CsGeO6Cl in #149
functional: optB88-vdW
calculated direct gap E_g,dir: 2.638 eV

InRu5Hf4 in #123
functional: optB88-vdW
calculated band-gap energy: 0.00 eV

Fe2MnTi in #123
functional: DFT (PBEsol)
lowest ω_opt(Γ) (< 0 if imaginary): 167.1 cm^-1

Hg3Cd2S3Se2 in #166, at the lattice parameters of Cd2Pb3S3Se2
functional: DFT (r2SCAN)
average distance from each atom to its closest neighbor: 2.898 Å
avg. NN distance at the Hg site (6 neighbors): 2.941 Å